Calculated properties

r2SCAN+rVV10 predicts that Im-3m Mo(100) on Pnma Sr3GeO(010) has a shortest distance across the interface of 1.94 Å and an interface dipole of 1.65 eV.